1. 4H hexagonal AgTaO3, stress-free, space group P-62c: HSE06 on r2SCAN+rVV10 geometries (remark: not checked against measurements; the 4H hexagonal cell's phonons weren't tested) calculated band gap 2.35 eV
2. glassy In2O3, O atom (bonded to 4 In at 2.10 to 2.29 Å), quenched, defect-free, sample ID 1: r2SCAN with semicore states (remark: such values missed their lab check; a learned potential made the glass) quadrupole coupling C_Q of ¹⁷O 2.73 MHz
3. N at the [1-210](20-21) STGB in hcp Ru (tilt axis [1-210], boundary plane (20-21)), one impurity atom per 0.72 nm²: RPBE (remark: only its sign in r2SCAN was checked against measurements) Rice-Wang change in the work of separation per solute atom (negative if embrittling) (solute left where the cleavage finds it) -1.61 eV
4. anatase TiO2 supercell of 8 formula units with 2 La substituting for Ti and 2 Cl for O, energetically most favorable arrangement found, stress-free (P-1), referred to the ideal anatase cell with a ≤ b: DFT (LDA) (remark: the same calculation in PBEsol on the r2SCAN+rVV10 structure missed its lab check; the anatase cell is probably only metastable; the anatase cell is partly reconstructed) optical permittivity along a 5.24, optical permittivity along b 5.08, optical permittivity along c 5.22
5. initially bare TiN(100), then modified (N replaced by O: 8.4 per nm²), recoil ejection of O from the surface, T = 0 K, cell area A = 0.71 nm², E_recoil = 9.712 eV, outward and ⊥ surface, O bound to 5 substrate Ti atoms, height −0.18 Å relative to the topmost atom, single trajectory: r2SCAN molecular dynamics gain in potential energy (at 49.93 fs) 7.97 eV, gain in potential energy (at 60.57 fs) 8.13 eV
6. tin–antimony neutral-atom pair in isolation, lowest-lying state found, central collision (b = 0), energy in the centre-of-mass frame: scalar-relativistic PBE0 (remark: not checked against measurements) distance of closest approach (at 1000 eV) 0.732 Å, distance of closest approach (at 3000 eV) 0.529 Å
7. homogeneous gas-phase protolytic reaction between Ni(CH2CHCH2)2 and N2H4 producing Ni(CH2CHCH2)(NH2NH) and CH3CHCH2: ωB97M-V//ωB97X-D3(BJ) (remark: this method missed its lab check on activation energies) activation enthalpy at 298 K (from separated reactants, singlet path) 69.5 kJ/mol
8. H adatom defect in free-standing monolayer h-BN: r2SCAN+rVV10 (remark: not checked against measurements) binding energy of the free neutral atom to the sheet (positive if bound) 0.07 eV
9. hydroxylated α-Al2O3(0001), with 15.3 bridging OH per nm², reaction O-H* + O-Si(OEt)3* → (O)2Si(OEt)2* + EtOH (later ligand exchange; following O-H* + Si(OEt)4 → O-Si(OEt)3* + EtOH; the grafted Si is bonded to one O of the surface), 1.37 nm² cell: transition-state theory on RPBE//r2SCAN+rVV10 (remark: r2SCAN+rVV10 missed its lab check on barriers) log10 of the rate constant of crossing the barrier in s⁻¹ (100 °C) -5.5, log10 of the rate constant of crossing the barrier in s⁻¹ (200 °C) -1.8, log10 of the rate constant of crossing the barrier in s⁻¹ (300 °C) 0.6, log10 of the rate constant of crossing the barrier in s⁻¹ (400 °C) 2.4
10. amorphous In-Ga-Zn oxide (In:Ga:Zn = 5:1:6), O atom (bonded to 3 In at 2.09 to 2.10 Å), defect-free, quenched sample 3: r2SCAN with semicore states (remark: such values missed their lab check; a learned potential made the glass) quadrupole coupling C_Q of ¹⁷O 4.65 MHz
11. ZrN in Fm-3m, dissolved Pt, rich limits set by the pure elements or spontaneous vacancies, ignoring other compounds: DFT (r2SCAN) (remark: this method missed its lab check) equilibrium activation energy of diffusion by N vacancies, from its most stable site (Zr-rich) 3.39 eV, equilibrium activation energy of diffusion by N vacancies, from its most stable site (N-rich) 7.43 eV
12. acid–base equilibrium [In(H2O)6]³⁺ ⇌ H⁺ + [In(OH)(H2O)5]²⁺ in aqueous medium: ωB97M-V/SMD//B3LYP-D4 with 12 explicit outer waters plus a DLPNO-CCSD(T) correction found without them (remark: the same calculation in ωB97M-V/SMD missed its lab check; the method's mean absolute error on like measurements is 1.9 log units) pKa at 25 °C 2.5
13. bare IrO2(110), surface Ir atom (bonded to 6 O; 1.2 Å below the surface's top heavy atom; one of 6 alike): r2SCAN ΔSCF on r2SCAN+rVV10 geometries (remark: its lab check passed, but had no case like this; the thin slab distorts; its calibration, in a metal, may not carry over) core-level Ir 4f7/2 binding energy (from the Fermi level, calibrated to one measured line) 61.74 eV
14. diamond cubic Si in Fd-3m, As on Si's site next to interstitial O, in its lowest form at each charge: DFT (r2SCAN) lowest principal value of the elastic dipole (positive if it expands the crystal) (charge +1, Fermi level at the valence band top) 3.5 eV, middle principal value of the elastic dipole (positive if it expands the crystal) (charge +1, Fermi level at the valence band top) 3.8 eV, highest principal value of the elastic dipole (positive if it expands the crystal) (charge +1, Fermi level at the valence band top) 18.5 eV
15. Cl-terminated Si(001)-(2×1) under +3.0% in-plane strain, reaction Ge (second layer) + Si (top layer) → Ge (top layer) + Si (second layer) (direct exchange between the top two layers; the two bonded atoms swap places directly, with no adatom or vacancy to help), 2.51 nm² slab cell: rev-vdW-DF2//r2SCAN+rVV10 (remark: not checked against measurements) activation barrier 3.21 eV, reverse barrier 2.90 eV
16. GaN, substitutional beryllium impurity at the gallium site (Be_{Ga}), -1 charge state, 1 × 10²⁰ defects per cm³, excluding phonon scattering by free carriers: r2SCAN + T-matrix and Boltzmann transport (remark: this method missed its lab check on dopants that give free carriers) mean phonon-defect scattering rate from the mass change alone (1 THz) 0.033 ns⁻¹, mean phonon-defect scattering rate from the mass change alone (1.5 THz) 0.16 ns⁻¹, mean phonon-defect scattering rate from the mass change alone (2 THz) 0.48 ns⁻¹, mean phonon-defect scattering rate from the mass change alone (3 THz) 2.2 ns⁻¹, mean phonon-defect scattering rate from the mass change alone (4 THz) 6.8 ns⁻¹, mean phonon-defect scattering rate from the mass change alone (6 THz) 44 ns⁻¹